According to r2SCAN with HSE06 band edges, F on O's site in Ca2ZrO4 (Pbam) (site 4h at 0.14 0.81 0.5) (remark: further charges may be stable) has a no. of unpaired electrons for defect charge +1 of 0.00 and a no. of unpaired electrons for defect charge 0 of 1.
At the r2SCAN with HSE06 band edges level, a substitutional S impurity at the O site in Mg₂Li₂P₃O₉N (P2₁3, #198) (crystallographic site 12b, atomic coordinates (0.01, 0.89, 0.21)) (remark: further charges may be stable) shows a no. of unpaired electrons for defect charge +1 of 1 and a no. of unpaired electrons for defect charge 0 of 0.00.